First-principles data

crystal & symmetry & method & remark & formation enthalpy [eV/atom] \\
\hline
trigonal V2SeTe3 & #156 & MACE-MPA-0 (machine-learned potential) & doubtful: it includes the strain energy of another functional's geometry & -0.37 \\
TiSi5C6 & P3m1 & SevenNet-0 (machine-learned potential) & - & -0.28 \\
orthorhombic BiSbTe3 & #26 & PET-OMAD-S+D3(BJ) (machine-learned potential) & - & -0.13 \\
monoclinic HfSn3O8 & #8 & revPBE & doubtful: it includes the strain energy of another functional's geometry & -1.86 \\